{"formula": "cubic antiperovskite Ca3GeO", "sg": "Pm-3m", "xc": "LAK", "strong optical absorption onset E_onset at 10 μm⁻¹ [eV]": 1.172, "reflectance at 589 nm [%]": 33.74, "refractive index at 589 nm": 3.267, "k (589 nm)": 1.230, "refractive index at 193 nm": 1.145, "k (193 nm)": 1.478}